At the MACE-MPA-0 (machine-learned potential) level, a (010)-oriented surface of monoclinic Al2GeSiO7 (space group Cm) (11.8 Å film) shows a specific surface energy of 1.66 J m-2. At the DFT-PBE level, a (001)-oriented surface of rock salt AgCl (5.6 Å film) shows a specific surface energy of 0.11 J m-2. According to PET-MAD-S 1.6 (machine-learned potential), a (010)-oriented surface of monoclinic InGa5As6 (space group Cm) (18.2 Å film) has a specific surface energy of 0.63 J m-2. At the MACE-MPA-0 (machine-learned potential) level, the (11-20) surface of Mn2BiAs (space group P-6m2) (7.6 Å film) shows a specific surface energy of 0.80 J m-2.